Calculated properties

LaCoPdP2 (P4/nmm); DFT-r2SCAN; density of states within about 0.2 eV of the Fermi level: 0.384 states/eV per atom
tetragonal Ni3Sn (I4/mmm, No. 139); v2-sregTM; density of states within about 0.2 eV of the Fermi level: 0.641 states/eV per atom; mean Fermi velocity: 3.961 10⁵ m/s